## low-density amorphous InGaZnO4 (5.53 g/cm³), O atom (bonded to 2 Ga and 1 Zn; 2.88 Å from the defect) at interstitial H (charge -1; as H on metal; nearest metals Zn at 1.7 Å, In at 1.9 Å, Ga at 3.1 Å, Ga at 3.4 Å and Zn at 3.4 Å)
HSE06 on r2SCAN geometries results
remark: such values missed their lab check; a learned potential made the glass; usually not the lowest form at this charge
oxygen-17 quadrupolar coupling C_Q: 5.73 MHz